Calculated properties

Q: What does rev-vdW-DF2 give for the reaction Mo((CH3)3CN)2Cl2* → Mo(CH3C(CH2)(CH3)N)((CH3)3CN)Cl2* + H* on Mo(110) precovered with 3.4 C2H5 per nm² (1.75 nm² cell) (remark: this method missed its lab check on clean surfaces' barriers)?
A: The apparent activation energy relative to the gas-phase reactant is -3.30 eV and the transition-state destabilization relative to the clean surface, both energies referenced to the gas (positive = less stable) is 1.53 eV.